With r2SCAN meta-GGA, we obtain for diffusion of Al along the fcc Rh Σ5 (210)[001] symmetric tilt GB (remark: this method missed its lab check) a diffusion barrier of the Al_RhV_Rh pair along [001] of 1.27 eV, a diffusion barrier of the Al_RhV_Rh pair along [1-20] of 1.54 eV, an energy barrier for Al interstitial or interstitialcy migration along [001] of 1.20 eV and an energy barrier for Al interstitial or interstitialcy migration along [1-20] of 1.70 eV.